Calculated properties

Within r2SCAN, ordered GeSe0.5S0.5 [Pmc2_1] (temperature: 600, carriers: holes, doping: 19) is found to have a ratio of the maximum p-type power factor along the best axis to the worst-axis power factor at the same carrier concentration (AMSET, 600 K) of 3.1, a peak p-type ZT at 600 K with an assumed lattice thermal conductivity of 0.57, a hole deformation potential of 2.8 eV and a high-frequency dielectric constant used as input to AMSET of 11.8.
Within r2SCAN, Sn2Ca6NF [Fm-3m] (temperature: 600, carriers: holes, doping: 19) is found to have a ratio of the maximum p-type power factor along the best axis to the worst-axis power factor at the same carrier concentration (AMSET, 600 K) of 1.0, a peak p-type ZT at 600 K with an assumed lattice thermal conductivity of 0.53, a hole deformation potential of 3.9 eV, a high-frequency dielectric constant used as input to AMSET of 14.4 and a relative permittivity εr (static, AMSET input) of 28.5.